* amorphous Si₃N₄ surface with 4.3 NH₂ nm⁻² and 4.3 NH nm⁻², (cyclopentadienyl)tris(dimethylamido)hafnium adsorbed on a full inhibitor layer of butylamine (bound by BuNH2 → C4H11N*; 1.7 per nm²), 10 Pa gas pressure, 1.16 nm² cell: transition-state theory on r²SCAN+rVV10 (remark: not checked against measurements; one patch of a glass that a learned potential made; the slab has a lower form; with estimated vibrations) log₁₀ of the equilibrium fractional surface coverage of the undissociated molecule at 250 °C, reactions excluded -5.9
* H-transfer step from adsorbed CH₂CC(O)CCHCHC to the Ir(111) surface, CH₂CC(O)CCHCHC* → CHCC(O)CCHCHC* + H*: rev-vdW-DF2 (remark: not checked against measurements) reaction energy with each species adsorbed separately -0.17 eV
* rock-salt titanium nitride (Fm3̄m), N-vacancy-assisted migration of N-site As, path: the lowest for long-range travel: DFT-PBEsol (remark: not checked against measurements) migration energy 3.49 eV
* Mo(110), with half a layer of O in threefold hollows (2×1), Cl atom (bonded to 3 Mo of the surface) of reacted AlCl3 (split into AlCl2 (on O) and Cl (on Mo)), coverage 0.89 per nm²: r²SCAN ΔSCF on r²SCAN+rVV10 geometries (remark: its lab check passed, but had no case like this; other products may be lower) EB(Cl 2p3/2) (EF = 0, calibrated to one experimental line) 198.98 eV
* chlorine incorporated in place of oxygen in an amorphous In-Ga-O network (In-to-Ga ratio of 1 to 2), at the oxygen site with four gallium nearest neighbours at 1.88, 1.94, 2.03 and 2.07 Å prior to defect formation: DFT-r2SCAN (remark: a learned potential made the glass; not checked against measurements; one site in one model; includes a lasting rearrangement of the glass) (+/-) charge transition level below the CBM -0.73 eV
* clean InP(001)-(2×4) in the mixed-dimer model, neutral N atom on P's site, 2.77 nm² simulation cell: r²SCAN+rVV10 (remark: this method missed its lab check; includes a rearrangement of the surface) segregation energy from the seventh atomic layer to the top atomic layer (negative if favourable) 0.34 eV
* rutile germanium dioxide (P4₂/mnm), substitutional Cu impurity at the Ge site (Cu(Ge)), lowest-energy structure taken separately for each charge: DFT-HSE06 (remark: the supercell may bias an open shell's anisotropy; not checked against measurements) CTL (0/-1) referenced to the valence band edge, cell volume changed hydrostatically by -1.5% 0.324 eV, CTL (0/-1) referenced to the valence band edge, cell volume changed hydrostatically by +1.5% 0.370 eV, (0/-1) charge transition level above the VBM at -2% biaxial strain in the (001) plane 0.301 eV, (0/-1) charge transition level above the VBM at +2% biaxial strain in the (001) plane 0.413 eV, (0/-1) charge transition level above the VBM at -1% strain under uniaxial stress along [100] 0.346 eV, (0/-1) charge transition level above the VBM at +1% strain under uniaxial stress along [100] 0.361 eV
* Si(111), with one H on each top Si atom, recoil ejection of Si from the surface, kick along the outward normal to the Si atom, which has 4 Si-Si bonds to the surface and lies 2.26 Å below the highest atom, 1.15 nm² cell at 0 K, one trajectory after a recoil of 13.28 eV: r²SCAN molecular dynamics rise in potential energy 5.74 fs into the simulation 1.23 eV, rise in potential energy 11.88 fs into the simulation 2.59 eV, rise in potential energy 17.35 fs into the simulation 3.11 eV, rise in potential energy 24.35 fs into the simulation 4.29 eV, rise in potential energy 30.72 fs into the simulation 5.86 eV, rise in potential energy 39.22 fs into the simulation 7.38 eV
* a-HfO₂ with an OH site density of 6.7 sites/nm², reaction Hf(NMe2)4 → HfC8H24N4(H)* (in which the surface's O-H bond parts, with what it took from the surface in brackets; Hf(NMe2)4 = tetrakis(dimethylamido)hafnium) at a full inhibitor layer of pivalic acid (bound by tBuCOOH + OH* → C5H9O2* + H2O; 3.3 per nm²), 1.19 nm² periodic slab model: ωB97M-V//r²SCAN+rVV10 (remark: not checked against measurements; a product has no bond to the surface, and might desorb; one patch of a glass that a learned potential made) reaction energy from the separated reactants to the adsorbed products 0.33 eV
* amorphous In-Ga-Zn oxide (In:Ga:Zn = 1:4:1), Zn atom (bonded to 5 O; to 4 O without the defect; 3.70 Å from the defect) at an O vacancy holding one H (charge -1; as H on metal; the missing O was bonded to 3 Ga; nearest metals Ga at 1.8 Å, Ga at 2.0 Å, Ga at 2.3 Å, In at 2.8 Å and Ga at 2.9 Å): DFT-r2SCAN (remark: not checked against measurements; a learned potential made the glass; metals trap two of the electrons, and in HSE06 such forms are almost never as stable as charge +1; includes a lasting rearrangement of the glass; without the cell's charged background, about 0.2 eV higher per unit of positive charge; with the core hole its sign may differ) Zn 1s binding energy shift without final-state effects, relative to the Zn average in the defect-free film 0.03 eV, initial-state ΔBE(Zn 1s) vs. the same atom without the defect -0.21 eV
* SiH2I2 adsorbed on fluorinated α-Al2O3(0001), with 15.3 bridging F per nm², coverage 0.73 per nm², intact: HSE06-D3//r²SCAN+rVV10 (remark: not checked against measurements) adsorption energy (negative if bound) -0.54 eV
* amorphous multicomponent oxide with In, Ga and Zn cations in a mole ratio of 1:3:2, In atom (bonded to 5 O; 3.95 Å from the defect) at interstitial H (charge +1; as a hydroxyl; nearest metals Zn at 2.4 Å, Zn at 2.5 Å, Ga at 2.6 Å, Zn at 2.7 Å and In at 2.7 Å): LAK on r²SCAN geometries (remark: such values missed their lab check, which had only other elements; a learned potential made the glass) ¹¹⁵In quadrupole coupling C_Q (eQV_zz/h) -165 MHz
* HfF₄(100) with a single HfF₄ unit added, reaction Hf* + 4 F* + 2 HBr(g) → HfF2Br2(g) + 2 HF(g) at the added Hf atom (originally bonded to 6 F), in-plane supercell area: 1.52 nm2: ωB97M-V//r²SCAN+rVV10 (remark: r2SCAN+rVV10 missed its lab check on which materials etch) net reaction energy per atom removed 2.53 eV
* an extra Ca atom in hydrogenated amorphous carbon (a-C:H) with 36% H, charge +1, mean over cells: DFT-r2SCAN (remark: the glass is a bond-switching model; charge or spin leaves the guest in some cells) q_Bader(Ca) at the starting point of migration 1.46 e, total magnetic moment in the initial state of migration 1 Bohr magnetons, closest-atom distance from Ca at the starting site for migration 2.19 angstrom, host strain energy at the start of the migration path -0.38 eV
* W(110) with adsorbed CHOH: rev-vdW-DF2 (remark: this method missed its lab check; some starts fell apart, so it may be short-lived) formation energy relative to CH₄(g), H₂O(g) and H₂(g) 0.80 eV
* amorphous multicomponent oxide with In, Ga and Zn cations in a mole ratio of 1:2:1, O atom (bonded to 1 In and 2 Ga; 3.86 Å from the defect) at interstitial H (charge +1; as a hydroxyl; nearest metals In at 2.7 Å, Ga at 2.9 Å, In at 2.9 Å, Ga at 3.2 Å and Ga at 3.3 Å): DFT-r2SCAN (remark: not checked against measurements; a learned potential made the glass; includes a lasting rearrangement of the glass; without the cell's charged background, about 0.2 eV higher per unit of positive charge; with the core hole its sign may differ) O 1s binding energy shift without final-state effects, relative to the O average in the defect-free film 0.31 eV, initial-state ΔBE(O 1s) vs. the same atom without the defect 0.04 eV